TaTiSi2 (Cmmm) / WC (remark: doubtful) / average DOS within approximately ±0.2 eV of the Fermi level: 0.526 states/eV per atom
SmB₅P (P4mm, #99), +2.4% uniaxial deformation along [001] / SevenNet-0 (machine-learned potential) / strain energy: 0.651 meV per atom / longitudinal stress in uniaxial tension (+) or compression (−): 0.908 GPa
Ge$_{8}$SSe$_{3}$Te$_{4}$ (Pm, no. 6), +0.8% strain applied along the [010] axis / LDA / directional harmonic mean hole mass ⟨1/m$_{h}$*⟩⁻¹: 0.281 m_e
ZrWS$_{4}$ (P$\bar{6}$m2, no. 187), +1% (0001) biaxial strain / r2SCAN (remark: doubtful: the average over energy may be far from the value at the Fermi level itself, and can even change the other way) / average DOS within approximately ±0.2 eV of the Fermi level: 0.173 states/eV per atom
TiZrSi$_{2}$O$_{8}$ (I$\bar{4}$m2, no. 119) / PBEsol / ρ: 4.326 g/cc / average nearest-neighbor distance: 1.703 angstrom / lattice constant a: 6.471 angstrom / c lattice constant: 5.926 angstrom / avg. NN distance at the Ti site (8 neighbors): 2.116 angstrom
aluminum arsenate (I$\bar{4}$, no. 82), -1% strain applied along the [001] axis / HSE06@PBE / calculated lowest direct bandgap: 6.397 eV
ZrNbMo$_{2}$N$_{4}$ (P2/m, no. 10), +0.75% (001) biaxial strain / PBEsol / calculated electronic band gap: 0.0 eV
SnCdSe$_{2}$, isolated sheet / HSE06@PBE (remark: doubtful) / ionization potential: 5.9 eV